{"compound": "rhombohedral indium oxide", "system": "(0001) face, 4.9 Å thick film", "method": "DFT-PBE", "specific surface energy [J m⁻²]": 1.1}
{"compound": "zirconium nitride", "space_group": "P6_3/mmc", "system": "(10-10) face, 5.5 Å thick film", "method": "DFT-PBEsol", "specific surface energy [J m⁻²]": 1.7}
{"compound": "Zr2CN", "space_group": "P4/mmm", "system": "(110) surface, 7.0 Å film", "method": "WC", "remark": "doubtful: it includes the strain energy of another functional's geometry", "specific surface energy [J m⁻²]": 1.7}
{"compound": "GaAl4P5", "space_group": "I-4", "system": "(100) surface, 4.4 Å film", "method": "DFT-PBEsol", "remark": "doubtful: it includes the strain energy of another functional's geometry", "specific surface energy [J m⁻²]": 1.3}